DFT results

Sc$_4$CCl$_6$ (Pbam, no. 55) was studied in r2SCAN, where its R at λ = 450 nm equals 14 %, its R at λ = 550 nm equals 27 %, its R at λ = 633 nm equals 25 % and its R at λ = 650 nm equals 23 %.
Within r2SCAN, SrCa$_2$Pt$_9$ (R-3m, no. 166) is found to have a R at λ = 450 nm of 56 %, a R at λ = 550 nm of 64 %, a R at λ = 633 nm of 64 % and a R at λ = 650 nm of 64 %.
Within r2SCAN, YMgIr$_2$Ga$_2$ (P-3m1, no. 164) is found to have a R at λ = 450 nm of 48 %, a R at λ = 550 nm of 54 %, a R at λ = 633 nm of 58 % and a R at λ = 650 nm of 59 %.
Within r2SCAN, MgIr$_5$Zn$_6$ (Immm, no. 71) is found to have a R at λ = 450 nm of 51 %, a R at λ = 550 nm of 59 %, a R at λ = 633 nm of 62 % and a R at λ = 650 nm of 61 %.
Within r2SCAN, SrAgSn2 (Cmcm) is found to have a R at λ = 450 nm of 46 %, a R at λ = 550 nm of 45 %, a R at λ = 633 nm of 47 % and a R at λ = 650 nm of 47 %.
MgNi$_6$As$_4$ (P-6m2, no. 187) was studied in r2SCAN, where its R at λ = 450 nm equals 44 %, its R at λ = 550 nm equals 44 %, its R at λ = 633 nm equals 49 % and its R at λ = 650 nm equals 49 %.
Within r2SCAN, V$_4$WRu$_5$ (P4/mmm, no. 123) is found to have a R at λ = 450 nm of 63 %, a R at λ = 550 nm of 60 %, a R at λ = 633 nm of 59 % and a R at λ = 650 nm of 59 %.
V2PtGa (P4/mmm) was studied in r2SCAN, where its R at λ = 450 nm equals 51 %, its R at λ = 550 nm equals 54 %, its R at λ = 633 nm equals 58 % and its R at λ = 650 nm equals 58 %.
Within r2SCAN, YTaIr (Imma, no. 74) is found to have a R at λ = 450 nm of 53 %, a R at λ = 550 nm of 54 %, a R at λ = 633 nm of 54 % and a R at λ = 650 nm of 55 %.
Within r2SCAN, Heusler Fe$_2$MnSi is found to have a R at λ = 450 nm of 54 %, a R at λ = 550 nm of 50 %, a R at λ = 633 nm of 49 % and a R at λ = 650 nm of 49 %.
Within r2SCAN, BaCu$_5$In$_2$ (Immm, no. 71) is found to have a R at λ = 450 nm of 54 %, a R at λ = 550 nm of 70 %, a R at λ = 633 nm of 75 % and a R at λ = 650 nm of 75 %.
Within r2SCAN, NiRh$_5$Al$_4$ (P4/mmm, no. 123) is found to have a R at λ = 450 nm of 54 %, a R at λ = 550 nm of 55 %, a R at λ = 633 nm of 57 % and a R at λ = 650 nm of 57 %.
Within r2SCAN, Fe2P-type Ni$_2$P is found to have a R at λ = 450 nm of 47 %, a R at λ = 550 nm of 50 %, a R at λ = 633 nm of 50 % and a R at λ = 650 nm of 52 %.
Within r2SCAN, TiPdIn$_2$ (P4/mmm, no. 123) is found to have a R at λ = 450 nm of 44 %, a R at λ = 550 nm of 44 %, a R at λ = 633 nm of 46 % and a R at λ = 650 nm of 47 %.
Ca$_3$Ag$_2$Zn$_4$ (C2/m, no. 12) was studied in r2SCAN, where its R at λ = 450 nm equals 74 %, its R at λ = 550 nm equals 68 %, its R at λ = 633 nm equals 69 % and its R at λ = 650 nm equals 70 %.
Hf8Pd3Zn (P4/mmm) was studied in r2SCAN, where its R at λ = 450 nm equals 56 %, its R at λ = 550 nm equals 52 %, its R at λ = 633 nm equals 59 % and its R at λ = 650 nm equals 59 %.
TiCoCuZn (F-43m, no. 216) was studied in r2SCAN, where its R at λ = 450 nm equals 48 %, its R at λ = 550 nm equals 49 %, its R at λ = 633 nm equals 51 % and its R at λ = 650 nm equals 50 %.
YInAl (P-6m2, no. 187) was studied in r2SCAN, where its R at λ = 450 nm equals 56 %, its R at λ = 550 nm equals 55 %, its R at λ = 633 nm equals 53 % and its R at λ = 650 nm equals 54 %.
NbNi$_6$Ge (P-6m2, no. 187) was studied in r2SCAN, where its R at λ = 450 nm equals 61 %, its R at λ = 550 nm equals 60 %, its R at λ = 633 nm equals 63 % and its R at λ = 650 nm equals 63 %.
Within r2SCAN, Sc$_3$IrIn$_3$Ge$_2$ (P-62m, no. 189) is found to have a R at λ = 450 nm of 52 %, a R at λ = 550 nm of 46 %, a R at λ = 633 nm of 50 % and a R at λ = 650 nm of 50 %.
Zr2AuAl (Pmmm) was studied in r2SCAN, where its R at λ = 450 nm equals 49 %, its R at λ = 550 nm equals 52 %, its R at λ = 633 nm equals 54 % and its R at λ = 650 nm equals 54 %.
Sc8P3Te3S (R-3m) was studied in r2SCAN, where its R at λ = 450 nm equals 32 %, its R at λ = 550 nm equals 33 %, its R at λ = 633 nm equals 34 % and its R at λ = 650 nm equals 35 %.
Within r2SCAN, ScPt$_5$Sb (P4/mmm, no. 123) is found to have a R at λ = 450 nm of 64 %, a R at λ = 550 nm of 67 %, a R at λ = 633 nm of 63 % and a R at λ = 650 nm of 63 %.
Within r2SCAN+rVV10, NaZr2AsTe2 (R-3m) is found to have a R at λ = 450 nm of 33 %, a R at λ = 550 nm of 33 %, a R at λ = 633 nm of 33 % and a R at λ = 650 nm of 31 %.
Within r2SCAN, CaCu$_2$AlSi (Imm2, no. 44) is found to have a R at λ = 450 nm of 49 %, a R at λ = 550 nm of 51 %, a R at λ = 633 nm of 49 % and a R at λ = 650 nm of 49 %.
Within r2SCAN+rVV10, KTl$_2$IrBr$_8$ (P2/m, no. 10) is found to have a R at λ = 450 nm of 17 %, a R at λ = 550 nm of 13 %, a R at λ = 633 nm of 16 % and a R at λ = 650 nm of 16 %.
Within r2SCAN, Ti4Sn2N (I4/mmm) is found to have a R at λ = 450 nm of 48 %, a R at λ = 550 nm of 47 %, a R at λ = 633 nm of 49 % and a R at λ = 650 nm of 49 %.
Within r2SCAN, Zr$_6$RhSn$_2$ (P-62m, no. 189) is found to have a R at λ = 450 nm of 48 %, a R at λ = 550 nm of 51 %, a R at λ = 633 nm of 55 % and a R at λ = 650 nm of 55 %.
Fe$_4$Pt (I4/m, no. 87) was studied in r2SCAN, where its R at λ = 450 nm equals 51 %, its R at λ = 550 nm equals 58 %, its R at λ = 633 nm equals 62 % and its R at λ = 650 nm equals 62 %.
Ti$_6$V$_7$ (R-3m, no. 166) was studied in r2SCAN, where its R at λ = 450 nm equals 62 %, its R at λ = 550 nm equals 64 %, its R at λ = 633 nm equals 63 % and its R at λ = 650 nm equals 63 %.
ScAgGaSn (Pmmm, no. 47) was studied in r2SCAN, where its R at λ = 450 nm equals 59 %, its R at λ = 550 nm equals 63 %, its R at λ = 633 nm equals 60 % and its R at λ = 650 nm equals 60 %.
Within r2SCAN, Ag3Zn4In (Pmma) is found to have a R at λ = 450 nm of 80 %, a R at λ = 550 nm of 78 %, a R at λ = 633 nm of 77 % and a R at λ = 650 nm of 77 %.